Calculated properties

DFT-r2SCAN gives Mg₂TaN₃ in C2/c, monoclinic an electron effective mass of 0.61 electron masses.

DFT (LDA) gives Si₂CGe in P3m1, trigonal (+0.8% (0001) biaxial strain) a volume of 14.8 Å³ per atom.

DFT (LDA) predicts that BeZn3S4 in P-43m has a lowest optical phonon at the zone centre (negative if imaginary) of 96.12 cm⁻¹, a mean electronic relative permittivity of 5.988, a long-wavelength refractive index (mean over directions) of 2.447 and a birefringence (extraordinary less ordinary index) of 0.000.

DFT-PBEsol gives KBa2O6At in R-3 a lowest optical phonon at the zone centre (negative if imaginary) of 55.07 cm⁻¹, a mean electronic relative permittivity of 3.865, a long-wavelength refractive index (mean over directions) of 1.966 and a birefringence (extraordinary less ordinary index) of 0.002.